DFT results

Q: What does r²SCAN+rVV10 give for USbS (space group P4/nmm)?
A: The E_f is -1.28 eV atom⁻¹.